Q: What does DFT-r2SCAN give for ThCu2P2 (Pnma)?
A: The net magnetic moment μ is 0.00 μ_B/atom.

Q: What does r²SCAN+rVV10 give for CaSiF6 (R-3)?
A: The ΔHf is -3.81 eV atom⁻¹.
In experiments on CaSiF6 (tetragonal), the formation enthalpy is -2824 kJ/mol (298.15 K).

Q: What does DFT-r2SCAN give for MnCoAs2 (P-3m1)?
A: The V/N is 15.4 Å^3/atom.

Q: What does DFT-r2SCAN give for SrAu3Ge (I4mm)?
A: The net magnetic moment μ is 0.00 μ_B/atom.

Q: What does DFT-r2SCAN give for K2UTiO6 (Fm-3m)?
A: The high-frequency dielectric constant ε∞ is 5.61, the lowest zone-center optical phonon frequency is 127 1/cm, the top of the phonon spectrum at Γ with the LO–TO correction applied is 822 1/cm and the mean infrared-active phonon frequency is 152 1/cm.

Q: What does DFT-r2SCAN give for UTc2Sn (Fm-3m)?
A: The ΔHf is -0.13 eV atom⁻¹.

Task: estimate the DFT-r2SCAN result for PON (C2).
Answer: V/N 12.7 Å^3/atom

Q: What does DFT-r2SCAN give for LiHgGaF6 (P-31c)?
A: The calculated density is 6.20 g cm⁻³, the decomposition energy (negative if stable) is 42 meV per atom and the cohesive energy is 3.64 eV atom⁻¹.